| Compound | Space group | Functional | Result |
|---|---|---|---|
| gamma-TiAl | P4/mmm, No. 123 | PBE+D3 | spin moment of titanium 0.00 μ_B |
| TiCoSn | F-43m | rVV10 | spin moment of titanium 0.24 μ_B; spin moment of cobalt 0.34 μ_B |